Calculated properties

| Crystal | Symmetry | Case | Method | 50% thermal conductivity accumulation frequency [cm^-1] | 90% thermal conductivity accumulation frequency [cm^-1] |
|---|---|---|---|---|---|
| Cd3Te2S | P3m1 | at 300 K | r²SCAN+rVV10 | 24 | 63 |